Q: What does DFT-HSE06 give for W<sub>i</sub> in 4H-silicon carbide in P6<sub>3</sub>mc, #186 (net magnetization 0 μB (q = +4), 1 μB (q = +3)) (remark: an unsure charge correction; such values missed their lab check)?
A: The energy released on relaxing charge state +4 from the equilibrium geometry of charge state +3 to its own is 0.51 eV, the Huang–Rhys factor in charge state +4, starting from the geometry of charge state +3 is 17, the effective phonon frequency ħΩ for charge state +4 in the +4/+3 configuration coordinate diagram is 26 meV, the energy released on relaxing charge state +3 from the equilibrium geometry of charge state +4 to its own is 0.59 eV, the Huang–Rhys factor in charge state +3, starting from the geometry of charge state +4 is 20 and the effective phonon frequency ħΩ for charge state +3 in the +4/+3 configuration coordinate diagram is 27 meV.

Task: estimate the HISS result for S<sub>O</sub> in quartz (silica) in P3<sub>2</sub>21, #154 (net magnetization 0 μB (q = +2), 1 μB (q = +1)) (remark: it has rearranged away from the named sites; the same atoms are lower as another defect; a lower electronic state was found; such values missed their lab check).
Answer: energy released on relaxing charge state +2 from the equilibrium geometry of charge state +1 to its own 2.47 eV and energy released on relaxing charge state +1 from the equilibrium geometry of charge state +2 to its own 3.99 eV

Q: What does DFT-HSE06 give for P<sub>N</sub> in beta-silicon nitride in P6<sub>3</sub>/m, #176 (on N bonded to 3 Si at 1.73 Å on average, magnetization 1 μB per cell at charge +1 and 0 μB per cell at charge 0, not the lowest-energy form at charge 0) (remark: one charge is never the lowest (negative U); such values missed their lab check)?
A: The energy released on relaxing charge state +1 from the equilibrium geometry of charge state 0 to its own is 0.75 eV, the Huang–Rhys factor in charge state +1, starting from the geometry of charge state 0 is 10, the effective phonon frequency ħΩ for charge state +1 in the +1/0 configuration coordinate diagram is 63 meV, the energy released on relaxing charge state 0 from the equilibrium geometry of charge state +1 to its own is 0.80 eV, the Huang–Rhys factor in charge state 0, starting from the geometry of charge state +1 is 11 and the effective phonon frequency ħΩ for charge state 0 in the +1/0 configuration coordinate diagram is 66 meV.

Task: estimate the DFT-HSE06 result for O<sub>i</sub> in monoclinic hafnium oxide in P2<sub>1</sub>/c, #14 (net magnetization 1 μB (q = +1), 0 μB (q = 0)) (remark: from an extrapolated curve; such values missed their lab check).
Answer: energy released on relaxing charge state +1 from the equilibrium geometry of charge state 0 to its own 1.27 eV

Task: estimate the DFT-HSE06 result for the (V<sub>Si</sub>–V<sub>Si</sub>) defect complex in c-silicon (net magnetization 0 μB (q = 0), 1 μB (q = -1)) (remark: may be a broken-symmetry spin state; the spin is unsure; such values missed their lab check).
Answer: energy released on relaxing charge state 0 from the equilibrium geometry of charge state -1 to its own 0.24 eV, Huang–Rhys factor in charge state 0, starting from the geometry of charge state -1 17, effective phonon frequency ħΩ for charge state 0 in the 0/-1 configuration coordinate diagram 14 meV, energy released on relaxing charge state -1 from the equilibrium geometry of charge state 0 to its own 0.18 eV, Huang–Rhys factor in charge state -1, starting from the geometry of charge state 0 14 and effective phonon frequency ħΩ for charge state -1 in the 0/-1 configuration coordinate diagram 13 meV

Task: estimate the HISS result for Fe<sub>Ga</sub> in α-gallium nitride (net magnetization 5 μB (q = 0), 4 μB (q = -1)) (remark: this level is far from its measurements; such values missed their lab check).
Answer: energy released on relaxing charge state 0 from the equilibrium geometry of charge state -1 to its own 0.63 eV, Huang–Rhys factor in charge state 0, starting from the geometry of charge state -1 8.3, effective phonon frequency ħΩ for charge state 0 in the 0/-1 configuration coordinate diagram 71 meV, energy released on relaxing charge state -1 from the equilibrium geometry of charge state 0 to its own 0.61 eV, Huang–Rhys factor in charge state -1, starting from the geometry of charge state 0 8.5 and effective phonon frequency ħΩ for charge state -1 in the 0/-1 configuration coordinate diagram 67 meV

Task: estimate the DFT-HSE06 result for Ti<sub>Ge</sub> in diamond-cubic germanium (net spin moment: 1 μB for charge -1, 2 μB for charge -2, metastable defect configuration for charge -1) (remark: it has rearranged away from the named sites; a lower state was found; one charge would lose its carrier to a band; this level is far from its measurements; such values missed their lab check).
Answer: energy released on relaxing charge state -1 from the equilibrium geometry of charge state -2 to its own 0.07 eV, Huang–Rhys factor in charge state -1, starting from the geometry of charge state -2 5.6, effective phonon frequency ħΩ for charge state -1 in the -1/-2 configuration coordinate diagram 12 meV, energy released on relaxing charge state -2 from the equilibrium geometry of charge state -1 to its own 0.07 eV, Huang–Rhys factor in charge state -2, starting from the geometry of charge state -1 5.8 and effective phonon frequency ħΩ for charge state -2 in the -1/-2 configuration coordinate diagram 12 meV

Task: estimate the DD-r²SCAN result for Ga<sub>Al</sub> in alpha-alumina (net magnetization 1 μB (q = -1), 0 μB (q = -2)) (remark: one charge is never the lowest (negative U); such values missed their lab check).
Answer: energy released on relaxing charge state -1 from the equilibrium geometry of charge state -2 to its own 1.81 eV, Huang–Rhys factor in charge state -1, starting from the geometry of charge state -2 39, effective phonon frequency ħΩ for charge state -1 in the -1/-2 configuration coordinate diagram 40 meV, energy released on relaxing charge state -2 from the equilibrium geometry of charge state -1 to its own 1.77 eV, Huang–Rhys factor in charge state -2, starting from the geometry of charge state -1 39 and effective phonon frequency ħΩ for charge state -2 in the -1/-2 configuration coordinate diagram 39 meV

Q: What does DD-r²SCAN give for V<sub>O</sub> in beta-gallium oxide (on O bonded to 3 Ga at 1.87 Å on average, magnetization 1 μB per cell at charge +1 and 0 μB per cell at charge 0, not the lowest-energy form at charge +1) (remark: one charge is never the lowest (negative U); such values missed their lab check)?
A: The energy released on relaxing charge state +1 from the equilibrium geometry of charge state 0 to its own is 1.36 eV, the Huang–Rhys factor in charge state +1, starting from the geometry of charge state 0 is 46, the effective phonon frequency ħΩ for charge state +1 in the +1/0 configuration coordinate diagram is 25 meV, the energy released on relaxing charge state 0 from the equilibrium geometry of charge state +1 to its own is 1.50 eV, the Huang–Rhys factor in charge state 0, starting from the geometry of charge state +1 is 42 and the effective phonon frequency ħΩ for charge state 0 in the +1/0 configuration coordinate diagram is 31 meV.

Task: estimate the DFT-HSE06 result for Rh on Si's site in GeSi3 in P-4m2 (an ordered alloy, on the 1c site with 4 Si neighbours at a mean 2.36 Å) (remark: unreliable, as a larger cell changes the relaxation energy greatly; this method missed its lab check on levels).
Answer: relaxation energy for electron capture in charge state +1 0.21 eV and avg. phonon energy (e⁻ capture at q = +1) 27 meV

Task: estimate the DFT-r2SCAN result for N<sub>O</sub> in monoclinic IGZO in P2/m, #10 (cations ordered, O site, first shell of 3 In + 1 Zn with mean distance 2.12 Å, m<sub>tot</sub> = 1 μB at q = +4 and 2 μB at q = +3, metastable (not lowest-energy) state at q = +3) (remark: it has rearranged away from the named sites; one charge is never the lowest (negative U); an unsure charge correction; from an extrapolated curve; such values missed their lab check).
Answer: energy released on relaxing charge state +3 from the equilibrium geometry of charge state +4 to its own 0.64 eV and Huang–Rhys factor in charge state +3, starting from the geometry of charge state +4 30

Q: What does HISS give for Hf<sub>Ga</sub> in zinc-blende gallium arsenide (net magnetization 0 μB (q = +1), 1 μB (q = 0)) (remark: such values missed their lab check)?
A: The energy released on relaxing charge state +1 from the equilibrium geometry of charge state 0 to its own is 0.09 eV, the Huang–Rhys factor in charge state +1, starting from the geometry of charge state 0 is 4.2, the effective phonon frequency ħΩ for charge state +1 in the +1/0 configuration coordinate diagram is 19 meV, the energy released on relaxing charge state 0 from the equilibrium geometry of charge state +1 to its own is 0.09 eV, the Huang–Rhys factor in charge state 0, starting from the geometry of charge state +1 is 4.1 and the effective phonon frequency ħΩ for charge state 0 in the +1/0 configuration coordinate diagram is 20 meV.

Q: What does DFT-r2SCAN give for Cr<sub>In</sub> in cubic indium oxide (on In bonded to 6 O at 2.18 Å on average, magnetization 2 μB per cell at charge +1 and 3 μB per cell at charge 0, not the lowest-energy form at charge +1) (remark: from an extrapolated curve; such values missed their lab check)?
A: The energy released on relaxing charge state +1 from the equilibrium geometry of charge state 0 to its own is 0.69 eV and the Huang–Rhys factor in charge state +1, starting from the geometry of charge state 0 is 13.

Task: estimate the HISS result for V<sub>O</sub> in hexagonal lanthanum oxide (on O bonded to 4 La at 2.39 Å on average, magnetization 1 μB per cell at charge -1 and 2 μB per cell at charge -2, not the lowest-energy form at charge -1) (remark: one charge is never the lowest (negative U); the spin is unsure; such values missed their lab check).
Answer: energy released on relaxing charge state -1 from the equilibrium geometry of charge state -2 to its own 0.82 eV, Huang–Rhys factor in charge state -1, starting from the geometry of charge state -2 25, effective phonon frequency ħΩ for charge state -1 in the -1/-2 configuration coordinate diagram 26 meV, energy released on relaxing charge state -2 from the equilibrium geometry of charge state -1 to its own 0.77 eV, Huang–Rhys factor in charge state -2, starting from the geometry of charge state -1 24 and effective phonon frequency ħΩ for charge state -2 in the -1/-2 configuration coordinate diagram 23 meV